DFT results

compound & space group & case & method & remark & result \\
\hline
Ge5C3 & I-42m & - & PBEsol & - & V/N 14 Å^3/atom \\
Au4Ta & I4/mmm & - & MS0 & - & DOS near EF (about ±0.2 eV) 0.419 states/eV per atom \\
Au2InSb (11-20) surface & R-3m & film thickness 8.3 Å & PBEsol & - & DOS near EF (about ±0.2 eV) 0.440 states/eV per atom \\
TiZrLu2O7 & Imma & - & MACE-MPA-0 (machine-learned potential) & - & Debye temperature (elastic) 511.8 K \\
Pb2SrTe3 (11-20) surface & P-3m1 & film thickness 11.5 Å & SOGGA & - & surface energy 0.5 J/m2 \\
Ir2FeW & I4/mmm & - & mBEEF & - & magnetic moment per atom 0.7 μB per atom \\
Ti5Pd & P4/mmm & - & PET-OMat-S (machine-learned potential) & without LO-TO splitting & top zone-centre optical mode 263 cm-1 \\
AuRbC2 (110) surface & P4/mmm & film thickness 15.8 Å & r2SCAN & - & IP 4.8 eV \\
PdAuSb2 & P-3m1 & (10-10) surface, 3.7 Å film & HSE06 & - & DOS near EF (about ±0.2 eV) 0.173 states/eV per atom \\
Mn3ZnO7 & R-3 & neutral Mn on the Zn site, relative to the pure elements, supercell of 44 atoms & PBEsol & not the ground state & ΔEf 0.3 eV \\
ScHf2Zr3N6 & C2/m & (010) surface, 14.4 Å film & SOGGA & - & DOS near EF (about ±0.2 eV) 0.383 states/eV per atom \\
Sn2Ir2Ba & - & (010) surface slab, ~12 Å thick, indexed on the ordered crystal's axes & r2SCAN & - & DOS near EF (about ±0.2 eV) 0.490 states/eV per atom \\
ordered Pt3Si0.75Ge0.25 & Cm & - & r2SCAN & - & V/N 15 Å^3/atom \\
ordered Ge0.5Si3Sn0.5C3 & Cm & neutral Sn interstitial, 28-atom simulation cell & r²SCAN+SOC & - & DOS near EF (about ±0.4 eV) 0.143 states/eV per atom \\
AlScAgLiSe4 & I-4 & - & PBEsol & - & transverse elastic wave velocity in the polycrystal 1.569 km s⁻¹; Debye temperature (elastic) 181.3 K \\
Ru2B3 & P63/mmc & Ga substituting for B (6-fold site), 1 out of 24 & optB86b-vdW & - & DOS near EF (about ±0.4 eV) 0.253 states/eV per atom \\